[DFT (PBEsol)] Ag2CuAl4 (space group Imm2, No. 44), (110) surface plane, 11.3 Å slab: workfunction = 4.35 eV